Calculated properties

FrLaO2 in P4/nmm was studied in HSE (remark: without LO-TO splitting), where its ω_max(Γ) equals 584 1/cm. Within r²SCAN, Lu1 P2 Ru2 in I4/mmm, no. 139 is found to have a mean atomic volume of 15 Å³ per atom.